A Zn atom (bonded to 4 O; 2.13 Å from the defect) at an O vacancy with one H 2.5 Å away (charge -1; as H on metal; the missing O was bonded to 1 In and 3 Zn; the metals nearest to the vacant site are Zn at 1.5 Å, Zn at 1.7 Å, In at 2.1 Å, Zn at 2.1 Å and Zn at 3.1 Å) in non-crystalline In-Zn oxide of metal composition In:Zn = 1:3 was studied in r2SCAN (remark: such values missed their lab check; a learned potential made the glass; it may ionize in a larger cell; metals trap two of the electrons, and in HSE06 such forms are almost never as stable as charge +1), where its nuclear quadrupole coupling constant C_Q of ⁶⁷Zn equals 20.7 MHz and its EFG asymmetry parameter η equals 0.50.
An O atom (bonded to 4 Zn at 1.95 to 2.04 Å) in non-crystalline Ga-Zn oxide of metal composition Ga:Zn = 1:1 (defect-free, quenched sample 7) was studied in HSE06 on r²SCAN geometries (remark: such values missed their lab check; a learned potential made the glass), where its ¹⁷O quadrupole coupling constant (C_Q) equals -3.04 MHz.
Within HSE06 ΔSCF on r²SCAN+rVV10 geometries, a C atom (in C10H10Ni; bonded to H and 2 C, and to Si of the surface) of reacted NiCp2 (turned into C11H13Ni (with CH3 from the slab, on Si)) on α-cristobalite SiO2(101) slab terminated by 2.4 Me3SiO and 2.4 OH groups per nm² of surface (coverage 0.61 per nm²) (remark: its lab check passed, but had no case like this; one of several forms of this termination; other products may be lower) is found to have an EB(C 1s) (adsorbate-free surface E_vac = 0, calibrated to one experimental line) of 288.60 eV.
Within PBEsol on HSE06 geometries, C_{O}–Mg_{Hf} in HfZrO4 [No. 7] (polar orthorhombic phase, Hf and Zr in alternate (001) planes, charge -1, spin 1/2, on the O site with 2 Hf and 1 Zr at a mean 2.11 Å, about C1 symmetry, nucleus: Zr with 6 O at 2.06 to 2.44 Å and 1 C at 2.31 Å, 2.31 Å from the atom with the most spin) (remark: the isotropic part lacks core polarization) is found to have a ⁹¹Zr anisotropic hyperfine coupling constant b (A∥ = a + 2b) of -5.42 MHz.
One impact of a neutral 25 eV Ar atom on Si(100)-(2×1), with one Cl on each dimer atom, after 3.4 exchanges per nm² of Cl for F (incident along the normal, on a line that passes 1.55 Å from F 1.5 Å above the top and 1.89 Å from Si at the top, slab at 0 K, depths below the host's highest atom, negative above it) was studied in r²SCAN molecular dynamics (remark: one trajectory, not a mean), where its substrate kinetic energy Ek at 1.2 fs equals 0.00 eV, its substrate kinetic energy Ek at 7.1 fs equals 0.00 eV, its substrate kinetic energy Ek at 13 fs equals 0.01 eV, its substrate kinetic energy Ek at 19 fs equals 0.20 eV, its substrate kinetic energy Ek at 25.2 fs equals 1.63 eV and its substrate kinetic energy Ek at 31.8 fs equals 3.63 eV.
tetragonal (P42/nmc) Hf0.5Zr0.5O2 co-doped with 3.12 at.% Ga and 3.12 at.% P (cation basis) (stress-free, one quasi-random Hf15Zr15GaPO64 cell) was studied in HSE06 on r²SCAN+rVV10 geometries (remark: not checked against measurements), where its highest occupied electronic level measured from that of the polar Pca2_1 structure, with energies lined up at the anions equals -0.21 eV and its E_CBM − E_CBM(polar Pca21 phase), aligned at the anions equals 0.17 eV.
Within one-shot HSE06 on r²SCAN+rVV10 orbitals and geometries, a free-standing (010) film of 6 cation layers cut from polar orthorhombic (Pca21) ZrO2 (polar axis c, 2×1 cell, bare, doped with 2 N for O and 1 O vacancy per 54 Å² cell, dopants in the second cation layer) (remark: the same calculation in r2SCAN+rVV10 missed its lab check; the doped film is only metastable; includes a rearrangement of a face with the dopants in the middle) is found to have an energy change on dopant segregation from the middle of the slab (negative if energetically preferred) of -0.023 eV per N.
Within RPBE on r²SCAN geometries, Mo solute in orthorhombic TiSi [No. 62] (rich limits set by the pure elements or spontaneous vacancies, ignoring other compounds) (remark: not checked against measurements) is found to have an equilibrium interstitial diffusion activation energy Q in the Ti-rich limit, measured from its lowest-energy site of 4.83 eV and an equilibrium interstitial diffusion activation energy Q in the Si-rich limit, measured from its lowest-energy site of 6.31 eV.
Within LAK ΔSCF on r²SCAN geometries, an In atom (neighbours O at 2.09, 2.12, 2.19 and 2.21 Å; H at 1.86 Å; nearest metal In at 3.33 Å; 1.86 Å from the defect) at an O vacancy holding one H (charge -1; as H on metal; the missing O was bonded to 4 In; nearest metals In at 2.0 Å, In at 2.1 Å, In at 2.3 Å, In at 2.4 Å and In at 3.8 Å) in non-crystalline In-Ga oxide of metal composition In:Ga = 1:1 (remark: not checked against measurements; a learned potential made the glass; it may ionize in a larger cell; metals trap two of the electrons, and in HSE06 such forms are almost never as stable as charge +1; without the cell's charged background, about 0.2 eV higher per unit of positive charge) is found to have an In 3d core-level shift (CLS) from the mean In binding energy in the pristine film of -0.08 eV.
Within TASK on r²SCAN geometries, SiGe (F-43m) with 6.25% of the Ge atoms replaced by Be (1.5×10²¹ cm⁻³) (ordered alloy, periodic array of neutral dopants, at the undoped r2SCAN lattice, no spin-orbit coupling) (remark: the same calculation in HSE06 missed its lab check) is found to have a calculated energy gap change of the dopant-free host with an equal number of holes in a homogeneous neutralizing background of 0.070 eV, an optical mass m_opt with the acceptors replaced by host atoms and jellium at the same hole count of 0.367 m_e and an unscreened plasma energy Ep of the host crystal with the same hole density compensated by jellium instead of dopant ions of 3.32 eV.
Within DD-r²SCAN, an O_{i} center in A-La2O3 (net spin 1 μB at charge -1 and 0 μB at charge -2) (remark: one charge is never the lowest (negative U); such values missed their lab check) is found to have a relaxation energy in charge state -1, from the equilibrium geometry of charge state -2 of 1.26 eV, a HR factor, q = -1, starting at the q = -2 geometry of 46, an effective phonon energy at charge -1, -1/-2 configuration coordinate of 23 meV, a relaxation energy in charge state -2, from the equilibrium geometry of charge state -1 of 1.40 eV, a HR factor, q = -2, starting at the q = -1 geometry of 50 and an effective phonon energy at charge -2, -1/-2 configuration coordinate of 24 meV.
Within HSE06, O_{S}–Ti_{Mo} in 2H-MoS2 (2H polytype, at the measured lattice, charge -1, Cs symmetry, local vibrational mode: the highest of 3) is found to have a harmonic frequency ω of 563 1/cm.
A freestanding 0.68 nm (112) film of tetragonal NbAs [No. 109] (6 atomic layers, unlike faces with the top one Nb-terminated, with 3.2 N atoms/nm² adsorbed in an ordered layer on the top face, 300 K, current along [1-10], by projection on atomic spheres) was studied in r2SCAN (remark: magnetic here, unlike the bulk, perhaps spuriously; functionals differ widely on its moments; very sensitive to the Fermi level), where its G_ads/G_total (ballistic, adsorbed N) equals 1.7 %, its proportion of the total ballistic conductance G_bal in atomic plane 1 from the top (a plane of niobium) equals 26.1 %, its proportion of the total ballistic conductance G_bal in atomic plane 2 from the top (a plane of arsenic) equals 4.0 %, its proportion of the total ballistic conductance G_bal in atomic plane 3 from the top (a plane of niobium) equals 25.7 %, its proportion of the total ballistic conductance G_bal in atomic plane 4 from the top (a plane of arsenic) equals 2.8 % and its proportion of the total ballistic conductance G_bal in atomic plane 5 from the top (a plane of niobium) equals 35.6 %.
An O atom (bonded to P, and to Ti of the surface) of intact adsorbed BuPO3H2 on hydroxylated anatase TiO2(001), with 4.7 terminal OH per nm² (coverage 0.78 per nm²) was studied in PBEsol ΔSCF on r²SCAN+rVV10 geometries (remark: not checked against measurements; the real surface's full reconstruction is left out), where its core-level O 1s binding-energy shift (relative to O bonded to P in gaseous BuPO3H2) equals 0.17 eV.
Within HSE06, a Re_{Ga} center in cubic GaAl3P4 [No. 215] (an ordered alloy) is found to have a zero-phonon line for electron capture in charge state +1 of 1.44 eV, a Franck-Condon shift dFC for capture of an electron by a center of charge +1 of 0.11 eV, an emission peak energy for radiative electron capture in charge state +1 of 1.33 eV and an emission linewidth at 300 K for electron capture by the +1 charge state of 0.18 eV.
Within PBEsol on HSE06 geometries, N_{O}–Zr_{Al} in alpha-Al2O3 (charge +1, spin 1/2, about C1 symmetry, nucleus: O with 4 Al at 1.86 to 1.98 Å, 2.66 Å from the atom with the most spin) is found to have a Fermi contact hyperfine coupling a_iso of ¹⁷O of -2.80 MHz, a ¹⁷O dipolar hyperfine coupling T (A∥ = a_iso + 2T) of -5.61 MHz, an electric quadrupole interaction constant eQV_zz/h of O-17 of 2.11 MHz and a spin density integrated over the atom's Voronoi cell of 0.032 electrons.
The reaction AlEt3 → AlEt2* + Et* (dissociative adsorption) on TiN(100) surface, no adsorbates or surface termination groups (1.16 nm² cell) was studied in r²SCAN+rVV10, where its transition-state interatomic distance of the Al–C bond broken in the reaction equals 3.34 Å and its lower bound on the imaginary mode frequency at the first-order saddle point equals 93 1/cm.
Within r²SCAN+rVV10, a surface Cu atom (bonded to 9 Cu, and to C of the adsorbate; 0.1 Å above the adsorbate-free surface's top heavy atom; one of 3 alike) beside intact adsorbed ScCp3 on bare Cu(111) (coverage 1.14 per nm²) (remark: partly dissociated, with a bond stretched by over 18%) is found to have a shortest Cu–Cu bond length of 2.50 Å, a max. Cu-Cu bond distance of 2.62 Å and a Cu(surface)-C(adsorbate) bond distance of 2.25 Å.
An O atom (bonded to 1 Ga and 3 Zn; 3.60 Å from the defect) at interstitial H (charge -1; as a hydroxyl; nearest metals Zn at 2.4 Å, Zn at 2.4 Å, Zn at 2.5 Å, Ga at 2.6 Å and Zn at 2.8 Å) in amorphous Ga-Zn oxide (Ga:Zn = 1:5) was studied in r2SCAN (remark: not checked against measurements; a learned potential made the glass; metals trap two of the electrons, and in HSE06 such forms are almost never as stable as charge +1; without the cell's charged background, about 0.2 eV higher per unit of positive charge; with the core hole its sign may differ), where its initial-state O 1s core-level shift (CLS) from the mean O binding energy in the defect-free film equals 0.12 eV and its initial-state contribution to the O 1s binding energy shift, referenced to the same atom with no defect present equals 0.00 eV.
the aqueous cleavage of the Sc-O bond of Sc(OH)F(H2O)-OSc(OH)2(H2O) (a cluster model of Sc2O3) by HF2⁻ (3 further explicit waters, etchant at 1 mol/L, a path on which the metal first binds the new group) was studied in ωB97M-V/C-PCM//B3LYP-D4 (remark: this method missed its lab check; in ωB97M-V/SMD it lies below a neighboring minimum, so is no barrier from that side; includes the metal's uptake of water; the metal may hold too few waters; forms with a further bridge, which can be much lower, were left out), where its free energy at 25 °C of the third activated complex (2 hydrogen transfers) with the separated reactants taken as zero equals -141.3 kJ/mol.
V_O with 2 added H near the a-La2O3/a-HfO2 interface (0.5 Å into the amorphous HfO2 from interface 1) was studied in HISS (remark: one site in one model; shallow levels aren't counted; the passivant doesn't stay bonded at the defect; includes a wider rearrangement of the stack; its depth differs with its charge), where its stable charge state at the VBM of amorphous La2O3 equals 4 e and its thermodynamically stable charge state for EF at the a-La2O3 CBM equals -2 e.
Within r²SCAN+rVV10, a C atom (bonded to 3 H and C; one of 4 alike) of intact adsorbed SiH3(NiPr2) on fluorinated (-111) surface of monoclinic HfO2 with 18.3 F atoms per nm² (coverage 0.76 per nm²) (remark: the surface is metastable, as it has a lower form; a bond of the surface opens) is found to have a distance from C to its nearest bonded H neighbour of 1.09 Å, a longest C–H bond length of 1.10 Å, a carbon–carbon bond length of 1.53 Å and a height above the topmost non-hydrogen atom of the adsorbate-free surface of 2.1 Å.
Within HSE06-D3//r²SCAN+rVV10, CoCp(CO)2 adsorbed on GaN(0001), with OH on three in four of the top Ga atoms and H2O on the rest (coverage 0.95 per nm², intact) (remark: not checked against measurements; the slab has an unscreened polarization field; the surface is metastable, as it has a lower form) is found to have an E_ads (negative for stable adsorption) of -0.62 eV.
A Ga atom (neighbours O at 1.86, 1.88, 2.00 and 2.01 Å; H at 1.90 Å; nearest metal In at 3.17 Å; 1.9 Å from the defect) at an O vacancy holding one H (charge +1; as H on metal; the missing O was bonded to 2 In and 1 Ga; nearest metals Ga at 2.0 Å, In at 2.1 Å, In at 2.2 Å, In at 3.4 Å and In at 3.6 Å) in non-crystalline In-Ga oxide of metal composition In:Ga = 2:1 was studied in LAK ΔSCF on r²SCAN geometries (remark: not checked against measurements; a learned potential made the glass; includes a lasting rearrangement of the glass; without the cell's charged background, about 0.2 eV higher per unit of positive charge), where its Ga 2p core-level shift (CLS) from the mean Ga binding energy in the pristine film equals 0.47 eV.
An O atom (bonded to 3 In; 3.14 Å from the defect) at interstitial H (charge -1; as a hydroxyl; nearest metals Zn at 2.3 Å, In at 2.6 Å, In at 2.6 Å, Zn at 2.9 Å and In at 3.0 Å) in amorphous phase of In-Ga-Zn-O with 4:1:1 cation stoichiometry was studied in r2SCAN (remark: such values missed their lab check; a learned potential made the glass; it may ionize in a larger cell; metals trap two of the electrons, and in HSE06 such forms are almost never as stable as charge +1), where its ¹⁷O quadrupole coupling constant (C_Q) equals 4.43 MHz and its EFG asymmetry parameter η equals 0.28.
Within r²SCAN+rVV10, polar orthorhombic (Pca21) Hf0.5Zr0.5O2 with Se on 1.56% of the anion sites (stress-free, one quasi-random Hf16Zr16O63Se cell) is found to have a unit-cell volume per cation site of 33.95 Å³ and a mean anion polar displacement (fluorite reference) of 0.285 Å.
An O atom (bonded to 2 In and 2 Ga; 2.84 Å from the defect) at interstitial H (charge -1; as H on metal; nearest metals In at 1.8 Å, Ga at 1.9 Å, Ga at 2.6 Å, In at 2.7 Å and Ga at 3.2 Å) in non-crystalline In-Ga oxide of metal composition In:Ga = 1:2 was studied in HSE06 on r²SCAN geometries (remark: such values missed their lab check; a learned potential made the glass; usually not the lowest form at this charge), where its ¹⁷O quadrupole coupling constant (C_Q) equals 1.97 MHz.
A free-standing 0.63 nm diameter [001] nanowire of Al3Hf [I4/mmm] (D022 structure, 16 atoms per repeat, as Al12Hf4, 300 K, current along the wire) was studied in r2SCAN (remark: not checked against measurements; partly reconstructed from the ideal cut; magnetic here, unlike the bulk, perhaps spuriously), where its ballistic electrical conductance for a chemical potential shift of -0.2 eV equals 1.36 G₀, its ballistic electrical conductance for a chemical potential shift of -0.1 eV equals 0.624 G₀, its ballistic electrical conductance for a chemical potential shift of +0.1 eV equals 0.834 G₀ and its ballistic electrical conductance for a chemical potential shift of +0.2 eV equals 1.46 G₀.
Ge–Si bond oxidation by aqueous H2O2/HCl in the GeH(OH)2-SiH3 cluster model of SiGe (3 further explicit waters, etchant at 1 mol/L, its parts already together, multistep oxidation) was studied in PBE0-D3(BJ)/SMD//B3LYP-D4 (remark: this method missed its lab check; the change with temperature is unreliable; ωB97M-V's barriers for Ge and SiGe are far above those from measured etch rates), where its log10(k_Eyring/s⁻¹) per bond at 80 °C with 1 mol/L pre-associated etchant equals 1.4.
Co migration by the vacancy mechanism in OsAl [Pm-3m] (on Os's site, paired with a vacancy of Os) was studied in r2SCAN (remark: not checked against measurements), where its vacancy–solute binding energy, positive for attraction equals 0.04 eV.
Within PBEsol on HSE06 geometries, interstitial Rh in 4H-SiC [P63mc] (4H polytype, charge 0, spin 1/2, about C1 symmetry, nucleus: Si with 4 C at 1.85 to 2.03 Å and 1 Rh at 2.26 Å, 1.97 Å from the atom with the most spin) (remark: the isotropic part lacks core polarization) is found to have an isotropic hyperfine constant a(²⁹Si) of 12.7 MHz and a ²⁹Si anisotropic hyperfine parameter b (with A∥ = a + 2b) of 0.21 MHz.
Within HSE06 on r²SCAN geometries, an In atom (bonded to 5 O at 2.07 to 2.23 Å) in amorphous phase of In-Ga-Zn-O with 5:1:6 cation stoichiometry (defect-free, quenched sample 6) (remark: such values missed their lab check, which had only other elements; a learned potential made the glass; the sign means little, as η is near 1) is found to have a ¹¹⁵In NMR quadrupolar coupling parameter C_Q of 296 MHz.